Calculated properties

the CoSi film grown by thermal ALD from sequential CoH(PF3)4 and SiH3Cl exposures, in that order, on Co/Si-terminated CoSi(100) (doses: 10 Pa for 2 s then 100 Pa for 10 s, with 5 s purges) was studied in a mean-field microkinetic model on rev-vdW-DF2 (worse than guessing on published processes) (remark: this model missed its lab check; growth from the precursor alone may be false; no growth of CoSi, with solid SiP favoured; that may be false, as this functional puts deposition too far uphill; not yet steady), where its net Co deposition per ALD cycle at 200 °C equals 0.00 atoms/nm², its net Si deposition per ALD cycle at 200 °C equals 0.00 atoms/nm², its net Co deposition per ALD cycle at 300 °C equals 0.00 atoms/nm², its net Si deposition per ALD cycle at 300 °C equals 0.00 atoms/nm², its net Co deposition per ALD cycle at 400 °C equals 0.00 atoms/nm² and its net Si deposition per ALD cycle at 400 °C equals 0.0080 atoms/nm². thermal ALD of CoSi2 on Si-terminated CoSi2(111) from Co(EtCp)2, then SiH3N(CH3)2 (doses: 10 Pa for 2 s then 100 Pa for 10 s, with 5 s purges) was studied in a mean-field microkinetic model on r2SCAN+rVV10//rev-vdW-DF2 (worse than guessing on published processes) (remark: this model missed its lab check; growth from the precursor alone may be false; the model has no sink for the precursor's carbon, so any that stays limits growth; no growth of CoSi2, with solid C favoured; that may be false, as this functional puts deposition too far uphill), where its net Co deposition per ALD cycle at 100 °C equals 0.00 atoms/nm², its net Si deposition per ALD cycle at 100 °C equals 0.00 atoms/nm², its net Co deposition per ALD cycle at 200 °C equals 0.00 atoms/nm², its net Si deposition per ALD cycle at 200 °C equals 0.00 atoms/nm², its net Co deposition per ALD cycle at 300 °C equals 0.00 atoms/nm² and its net Si deposition per ALD cycle at 300 °C equals 0.00 atoms/nm².